Bi3As5Te6 (Pm) was studied in HSE12, where its calculated band gap equals 0.00 eV. Within DFT (r2SCAN), Pd2CuSn (Fm-3m) (at 4 GPa) is found to have a calculated band gap of 0.00 eV. Within PBEsol+U, Cs2RbMnO4 (Imm2) (↑↑↓ spin order) is found to have a net moment of 0.08 μB/atom. Within DFT (LDA), KFeSe2 (C2/c) is found to have a net moment of 0.00 μB/atom. Within DFT (r2SCAN), CuNi2In (I-4m2) is found to have a density of 9.450 g/cm³, a mean distance to the nearest neighbour of 2.628 Å, a lattice constant a of 3.765 Å, a lattice constant c of 7.332 Å and a mean distance from the Cu site to its 12 nearest neighbours of 2.639 Å. Within evGW@r²SCAN, C14H14N4O6 (P-1) (pressure: 6 GPa) is found to have a calculated smallest direct gap of 5.166 eV. ordered MgTiIrIn0.5Al0.5 (P-4m2) (biaxially strained by -1% in the (001) plane) was studied in LAK, where its hole mass (harmonic mean over directions) equals 0.656 m_e and its median energy of the optical transitions equals 2.827 eV. Mg4FeSTe4 (I-4) was studied in PET-OMat-S (machine-learned potential), where its lowest optical phonon at the zone centre (negative if imaginary) equals 60.70 cm⁻¹.